Within r2SCAN on r2SCAN+rVV10 geometries, 2H-WS2 (P63/mmc) with Br on 2.08% of the S sites (7.7×10²⁰ cm⁻³) (bulk layered crystal, periodic array of neutral dopants, at the undoped r2SCAN+rVV10 lattice, no spin-orbit coupling) (remark: not checked against measurements; its carriers are neither clearly free nor bound) is found to have a shift on doping of the fourth-lowest level into which the conduction band edge splits of 0.008 eV and a spectral weight of the fourth-lowest level into which the conduction band edge splits of 24 %.